Computed values

TlOH·H<sub>2</sub>O (space group #7) by rev-vdW-DF2 => net magnetic moment 0.0 μB/atom
ditungsten boride (space group #140) by r²SCAN => net magnetic moment 0.0 μB/atom
RaSrAs<sub>2</sub> (space group #189) by r2SCAN+rVV10 => net magnetic moment 0.0 μB/atom
RaPbW2O8 (space group I-4) by r²SCAN => net magnetic moment 0.0 μB/atom
TlNbTe<sub>2</sub> (space group #160) by vdW-DF3-opt2 => net magnetic moment 0.0 μB/atom
PbFCl-type barium fluorobromide by r²SCAN => net magnetic moment 0.0 μB/atom
AcGaO<sub>3</sub> (space group #167) by HSE => net magnetic moment 0.0 μB/atom
CoGeF<sub>6</sub> (space group #148) by r2SCAN+U => net magnetic moment 0.0 μB/atom
AlTiO3 (space group Pnma) by r2SCAN+U => net magnetic moment 0.0 μB/atom
YRe<sub>2</sub> (space group #227) by r²SCAN => net magnetic moment 0.0 μB/atom
PaPtP (space group #194) by GGA-PBEsol => net magnetic moment 0.0 μB/atom
PO<sub>2</sub> (space group #43) by HSE => net magnetic moment 0.0 μB/atom